DFT results

Within PET-MAD-S 1.6 (machine-learned potential), Ba$_{2}$SrPbTe$_{4}$ in P2/m, No. 10 is found to have a volume of 39.6 Å³/atom.